First-principles data

Task: estimate the PBEsol on r2SCAN+rVV10 geometries result for an unsupported (101) nanosheet comprising 8 cationic layers of orthorhombic Pca21-HfO$_{2}$ (polar axis c, with 1 × (3 O replaced by 2 N) on each face per 36 Å² cell, faces named by its polarization as cut) (remark: not checked against measurements; the film left that phase as it relaxed, and what it became depends on the search).
Answer: area-normalized excess energy ΔE/2A (average of both faces, relative to the crystal and free NH$_{3}$ and H$_{2}$O at 0 K) 3.496 J/m², energy with respect to the bulk monoclinic (P21/c) phase and isolated NH$_{3}$ and H$_{2}$O molecules at 0 K 1052.7 meV per cation, energy to replace 3 O of the bare film with 2 N, using NH$_{3}$ and producing H$_{2}$O (negative if favored) 3.467 eV and vacuum level offset ΔE$_{vac}$ (positive polar face minus negative polar face) 0.01 eV

Q: What does LDA on r2SCAN+rVV10 geometries give for a free-standing θ-Al$_{2}$O$_{3}$($\bar{2}$01) slab (C2/m) with 4 cation layers (orientation given in the axes of a 11.8 × 2.9 × 5.6 Å cell, both faces clean) (remark: not checked against measurements; the film left that phase as it relaxed, and what it became depends on the search)?
A: The surface excess energy per unit area relative to the parent crystal, averaged over both sides is 1.490 J/m², the energy relative to the bulk α (corundum, R-3c) phase is 605.7 meV per cation and the unsigned vacuum potential jump ΔV$_{vac}$ between opposite faces is 0.00 eV.